Formula & Space group & Functional & Calculated band gap [eV] \\
\hline
AlAu2LaGe & P4/nmm & r²SCAN & 0.00 \\
MnTaB3 & Cmcm & r²SCAN & 0.00 \\